BaCaZnSb2 in Cmc21 by HSE06 => calculated widest gap near the Fermi level 0.560 eV, calculated gap between filled and empty levels 0.560 eV
ordered W₀.₅Mo₀.₅Te₂, Nb substitutional on W (Nb_W) in a sheet, substitution level 1/6 by HSE06 => calculated widest gap near the Fermi level 1.272 eV, calculated gap between filled and empty levels 0.000 eV
ordered In₀.₅Ga₀.₁₂₅Al₀.₃₇₅P in Cm by r2SCAN => calculated widest gap near the Fermi level 1.645 eV, calculated gap between filled and empty levels 1.645 eV
alpha-quartz SiO2 in P3221 by HSE06 => calculated widest gap near the Fermi level 7.693 eV, calculated gap between filled and empty levels 7.693 eV; vs experiment: band gap 9.0 eV (quartz, approximate)
BaAg2SiSTe3 in P1 by PBEsol => calculated widest gap near the Fermi level 0.483 eV, calculated gap between filled and empty levels 0.483 eV
Ga4Al4As5Sb3 in P3m1, Zn substituting for Ga (site 2 of 4), 1 in 12 by MN15 => calculated widest gap near the Fermi level 1.175 eV, calculated gap between filled and empty levels 0.000 eV
ordered W₀.₅Mo₀.₅SSe, two-dimensional crystal by HSE12s => calculated widest gap near the Fermi level 2.087 eV, calculated gap between filled and empty levels 2.087 eV
MnZn₃Te₄ in P4̄2m, Ga substitutional on Zn (Ga_Zn) (site 2 of 2), substitution level 1/12 by HSE06 => calculated widest gap near the Fermi level 1.223 eV, calculated gap between filled and empty levels 0.000 eV
Tl3NbO4 in Imm2 by r2SCAN+rVV10 => calculated widest gap near the Fermi level 2.640 eV, calculated gap between filled and empty levels 2.640 eV
Sr₂ZnNSb in P2₁/m by TM => calculated widest gap near the Fermi level 0.383 eV, calculated gap between filled and empty levels 0.383 eV
Lu₂MoO₆ in I4̄2m by DD-r2SCANH => calculated widest gap near the Fermi level 6.074 eV, calculated gap between filled and empty levels 6.074 eV
chalcopyrite CuBSe₂ in I4̄2d, Cr substitutional on B (Cr_B), substitution level 1/10 by HSE06 => calculated widest gap near the Fermi level 1.356 eV, calculated gap between filled and empty levels 0.478 eV, net spin moment of the cell 3 μB, largest spin moment on one atom 3.159 μB
KFeO2 in I-42d, Co substituting for Fe, 1 in 8 by evGW@r2SCAN => calculated widest gap near the Fermi level 3.557 eV, calculated gap between filled and empty levels 3.557 eV
bixbyite In2O3 in Ia-3, Hf substituting for In (site 1 of 2), 1 in 16 by HSE06 => calculated widest gap near the Fermi level 2.509 eV, calculated gap between filled and empty levels 0.000 eV; vs experiment: undoped In2O3 (bixbyite, Ia-3): band gap 2.9 eV
cubic Hf3N4 in I-43d, Ca substituting for Hf, 1 in 12 by HSE06 => calculated widest gap near the Fermi level 2.003 eV, calculated gap between filled and empty levels 0.000 eV; vs experiment: undoped Hf3N4 (cubic (c-Hf3N4), I-43d): band gap 1.8 eV
Ga₂Al₂N₃P in Cmm2, Zn substitutional on Al (Zn_Al), substitution level 1/8 by HSE06 => calculated widest gap near the Fermi level 0.555 eV, calculated gap between filled and empty levels 0.000 eV
PdF₄, Pt substitutional on Pd (Pt_Pd) in a sheet, substitution level 1/4 by PBEsol => calculated widest gap near the Fermi level 0.640 eV, calculated gap between filled and empty levels 0.000 eV
Ge₁₁Si in C2, P substitutional on Ge (P_Ge) (site 4 of 8), substitution level 1/33 by HSE06 => calculated widest gap near the Fermi level 0.494 eV, calculated gap between filled and empty levels 0.000 eV
ordered Cd₀.₄Zn₀.₆Se in R3m, Bi substitutional on Cd (Bi_Cd) (site 2 of 2), substitution level 1/6 by SOGGA => calculated widest gap near the Fermi level 0.819 eV, calculated gap between filled and empty levels 0.000 eV
YTiSi2O7 in C2, H substituting for O (site 2 of 4), 7.14% H by HSEsol => calculated widest gap near the Fermi level 2.569 eV, calculated gap between filled and empty levels 1.310 eV, net spin moment of the cell 3 μB, largest spin moment on one atom 1.290 μB
KNa₂Ag₃P₂ in R3̄m by HSE06 => calculated widest gap near the Fermi level 1.191 eV, calculated gap between filled and empty levels 1.191 eV
RbTlI₂ in R3̄m, Cd substitutional on Tl (Cd_Tl), substitution level 1/7 by HISS => calculated widest gap near the Fermi level 1.918 eV, calculated gap between filled and empty levels 1.295 eV, net spin moment of the cell 1 μB, largest spin moment on one atom 0.571 μB
triclinic CaGe₂O₅ by HSE06 => calculated widest gap near the Fermi level 4.609 eV, calculated gap between filled and empty levels 4.609 eV
ordered Ge₀.₂Si₀.₈ in I4₁/a, neutral Ge vacancy (V_Ge), periodic cell with 40 atoms by HSE06 (remark: doubtful: the run may have ended in a false, metastable or unconverged electronic or spin state) => calculated widest gap near the Fermi level 0.519 eV, calculated gap between filled and empty levels 0.000 eV; vs experiment: Ge0.2Si0.8 (alloy, amorphous): optical gap 1.62 eV (film, hydrogenated (a-Si1-xGex:H), glow discharge)